compound, space group, theory, Js [T]
K2SrNpO4 (potassium strontium neptunium oxide), P2/m, r²SCAN+U, 0.25
Ag2VO(P2O7), P21/c, r²SCAN+U, 0.036